Computed values

[optB88-vdW] Zr2RuPd (space group Fm-3m): C44 = 46.65 GPa, Poisson's ratio (Hill) = 0.408, polycrystalline P-wave velocity = 4.813 km s⁻¹, isotropic aggregate VS = 1.896 km s⁻¹, Debye temperature ΘD from the average sound velocity = 243.6 K